1. tetragonal CoMn4B2P (space group I4/mcm): DFT-PBE computed gap between occupied and unoccupied bands at the sampled k-points (may overestimate the band gap, reported as 0 below 0.1 eV) 0.00 eV
2. Mg2Co2Ir2O9 (space group P-3c1): PBE+U computed gap between occupied and unoccupied bands at the sampled k-points (may overestimate the band gap, reported as 0 below 0.1 eV) 0.00 eV
3. monoclinic GaNi2OsO6 (space group P2_1/c): DFT-r2SCAN computed gap between occupied and unoccupied bands at the sampled k-points (may overestimate the band gap, reported as 0 below 0.1 eV) 0.81 eV
4. hexagonal Mn3Pr10Sb3 (space group P-62m): DFT-PBE (remark: 4f levels left out) computed gap between occupied and unoccupied bands at the sampled k-points (may overestimate the band gap, reported as 0 below 0.1 eV) 0.00 eV
5. orthorhombic Hg10FeBa3 (space group Pmm2): DFT-PBE computed gap between occupied and unoccupied bands at the sampled k-points (may overestimate the band gap, reported as 0 below 0.1 eV) 0.00 eV
6. orthorhombic Co3VTi2Si3 (space group Amm2): DFT-PBE computed gap between occupied and unoccupied bands at the sampled k-points (may overestimate the band gap, reported as 0 below 0.1 eV) 0.00 eV
7. cubic PbFe6Y12 (space group Im-3): DFT-PBE computed gap between occupied and unoccupied bands at the sampled k-points (may overestimate the band gap, reported as 0 below 0.1 eV) 0.00 eV
8. orthorhombic NiFeY6 (space group Pmc2_1): DFT-PBE computed gap between occupied and unoccupied bands at the sampled k-points (may overestimate the band gap, reported as 0 below 0.1 eV) 0.00 eV
9. orthorhombic CrIn2F5 (space group Cmcm): PBE+U computed gap between occupied and unoccupied bands at the sampled k-points (may overestimate the band gap, reported as 0 below 0.1 eV) 2.35 eV
10. tetragonal Hf4Co4Ge7 (space group I4/mmm): DFT-PBE computed gap between occupied and unoccupied bands at the sampled k-points (may overestimate the band gap, reported as 0 below 0.1 eV) 0.00 eV
11. Cr3Nb5VO21 (space group Cm): PBE+U computed gap between occupied and unoccupied bands at the sampled k-points (may overestimate the band gap, reported as 0 below 0.1 eV) 0.00 eV
12. orthorhombic MnLi2KO3 (space group Cmcm): DFT-r2SCAN computed gap between occupied and unoccupied bands at the sampled k-points (may overestimate the band gap, reported as 0 below 0.1 eV) 0.79 eV
13. triclinic Ag2Cr3Se6O18 (space group P-1): PBE+U computed gap between occupied and unoccupied bands at the sampled k-points (may overestimate the band gap, reported as 0 below 0.1 eV) 0.00 eV
14. orthorhombic Zn3MnDy (space group Cmcm): DFT-PBE (remark: 4f levels left out) computed gap between occupied and unoccupied bands at the sampled k-points (may overestimate the band gap, reported as 0 below 0.1 eV) 0.00 eV
15. monoclinic Al2Fe2BaO7 (space group C2/c): PBE+U computed gap between occupied and unoccupied bands at the sampled k-points (may overestimate the band gap, reported as 0 below 0.1 eV) 2.99 eV
16. hexagonal Fe2Ti3Si3 (space group P6_3/mcm): DFT-PBE computed gap between occupied and unoccupied bands at the sampled k-points (may overestimate the band gap, reported as 0 below 0.1 eV) 0.00 eV